Q: What does r2SCAN+rVV10 give for tetragonal VSbO<sub>4</sub> (space group I4<sub>1</sub>/amd)?
A: The energy of formation is -2.02 eV per atom.

Q: What does r2SCAN meta-GGA give for trigonal Ti<sub>3</sub>CN<sub>2</sub> (space group P-3m1)?
A: The volume is 9.7 Å³ per atom.

Task: estimate the G₀W₀@r2SCAN result for rhombohedral Pt<sub>3</sub>Au<sub>2</sub> (space group R-3m).
Answer: lifetime of electrons at 2 eV by G0W0 6.7 fs, inelastic mean free path of electrons at 2 eV by G0W0 9.2 nm, inelastic mean free path of electrons at 5 eV by G0W0 2.79 nm, lifetime of holes at 2 eV by G0W0 3.3 fs and inelastic mean free path of holes at 2 eV by G0W0 1.2 nm

Task: estimate the r2SCAN meta-GGA result for pyrite-type MgSe<sub>2</sub>.
Answer: lattice thermal conductivity in its best direction at 300 K by the Boltzmann equation in r2SCAN 6.41 W/(m K)

Task: estimate the G₀W₀@r2SCAN, with spin-orbit coupling where it matters, averaged at 300 K, over all directions result for BaMgO2 (space group P3121).
Answer: mean hole mass by G0W0 7.50 mₑ

Q: What does a photodiode's simulation (drift-diffusion, with HSE06's gap and carriers and r2SCAN's spectrum) give for Ga6Se7 (space group P21/m) (remark: for evenly absorbed light, since the calculation absorbs none)?
A: The photodiode bandwidth is 0.66 GHz and the saturation current density is 150.6 A/cm².

Task: estimate the perturbation theory (r2SCAN) result for LaBi3Te6 (space group P21/m).
Answer: electronic permittivity, as AMSET was given it 15.3

Q: What does r2SCAN meta-GGA give for monoclinic Li<sub>6</sub>TlSn<sub>3</sub> (space group P2<sub>1</sub>/m)?
A: The energy of formation is -0.35 eV per atom.

Q: What does the Boltzmann equation for a metal (on r2SCAN's electron-phonon coupling, with PBEsol's spin-orbit correction) give for Zr2SnC MAX phase (space group P63/mmc)?
A: The mean free path of electrons at 300 K in r2SCAN, with any correction for spin-orbit coupling is 8.8 nm, the phonon-limited resistivity at 300 K in r2SCAN, with any correction for spin-orbit coupling is 17.93 μΩ cm, the resistivity at 300 K of a square wire 8 nm wide in r2SCAN, with any correction for spin-orbit coupling is 26.1 μΩ cm, the Drude lifetime of the electrons at 300 K in r2SCAN, with any correction for spin-orbit coupling is 11.5 fs, the ratio of the highest to the lowest resistivity by direction is 2.27 and the phonon-limited resistivity at 300 K along the best direction is 14.59 μΩ cm.

Q: What does HSE06 hybrid DFT give for hexagonal BaSi<sub>4</sub>O<sub>9</sub> (space group P-6c2)?
A: The energy of formation is -2.98 eV per atom.

Task: estimate the r2SCAN meta-GGA result for monoclinic Ag<sub>2</sub>ZnSiTeS<sub>3</sub> (space group Cm).
Answer: density 4.87 g/cm³, energy above competing phases 104 meV/atom and cohesive energy 3.34 eV/atom

Q: What does r2SCAN+DMFT at 600 K with a fixed double counting, paramagnetic, with an assumed rate for phonons give for orthorhombic YMn2PN (space group Cmcm)?
A: The paramagnet's resistivity at 600 K by DMFT is 181 μΩ cm.

Task: estimate the phonons at Γ and the response to a field (r2SCAN) result for triclinic Y<sub>4</sub>Ga<sub>4</sub>O<sub>11</sub> (space group P1).
Answer: static permittivity, as AMSET was given it 22.0 and polar phonon's effective energy 66 meV

Q: What does r2SCAN meta-GGA give for CaAg2O4 (space group I41/a)?
A: The volume is 12.7 Å³ per atom.

Task: estimate the AMSET without the carriers' screening of phonons (r2SCAN's bands fitted to HSE06's, with spin-orbit coupling) result for BaCuCl3 (space group Cmcm) (temperature: 900, bands: hse06, carriers: electrons, doping: 19).
Answer: Seebeck coefficient with 10¹⁹ electrons per cm³ at 900 K by AMSET -422 μV/K, peak power factor with electrons at 900 K by AMSET 2.7 μW/(cm K²), peak power factor with electrons at 900 K by AMSET along the best axis 7.0 μW/(cm K²), ratio of the best axis's peak power factor with electrons at 900 K by AMSET to the worst axis's at that doping 42.4 and peak figure of merit with electrons at 900 K for an assumed lattice 0.21

Task: estimate the HSE06 hybrid DFT result for monoclinic Al<sub>4</sub>SnO<sub>8</sub> (space group C2/m).
Answer: lattice thermal conductivity in its best direction at 300 K by the Boltzmann equation in HSE06 29.85 W/(m K)

Q: What does r2SCAN meta-GGA give for monoclinic Rb<sub>4</sub>HfO<sub>4</sub> (space group P2<sub>1</sub>/c)?
A: The net moment is 0.00 μB per atom.

Task: estimate the r2SCAN+rVV10 with independent particles and HSE06's gap, at long wavelengths result for CaMg2H6 (space group P4/mmm).
Answer: long-wave birefringence by independent particles 0.051 and long-wave refractive index by independent particles 1.84

Q: What does r2SCAN meta-GGA give for the (001) orthorhombic Ni<sub>4</sub>SnGe<sub>3</sub> surface (space group Imm2) (spin-unpolarized)?
A: The surface energy is 1.28 J/m².

Q: What does r2SCAN+rVV10 give for Cd3Ta6O11 (space group P-3m1)?
A: The shear modulus is 69 GPa and the Young's modulus is 184 GPa.

Q: What does G0W0 with the Bethe-Salpeter equation (from r2SCAN) give for tetragonal double perovskite Sr2CdWO6?
A: The computed optical gap by G0W0 and the Bethe-Salpeter equation is 3.85 eV, the energy of the lowest direct exciton by G0W0 and the Bethe-Salpeter equation is 3.85 eV and the computed binding energy of the exciton that the optical gap counts is 1.09 eV.

Task: estimate the r2SCAN meta-GGA result for K4BeAs2 (space group R-3m).
Answer: lattice thermal conductivity in its best direction at 300 K by the Boltzmann equation in r2SCAN 1.31 W/(m K) and rise in the lattice thermal conductivity in r2SCAN at 300 K with one isotope of each element 0.1 %

Task: estimate the HSE06 with spin-orbit coupling result for orthorhombic AlSiCN (space group Pmn2<sub>1</sub>).
Answer: share of Rashba's pattern in the valence edge's spins in HSE06 0.00 %

Q: What does r2SCAN+rVV10 give for the (10-12) hexagonal CaIn<sub>2</sub> surface (space group P6<sub>3</sub>/mmc)?
A: The surface energy is 0.92 J/m².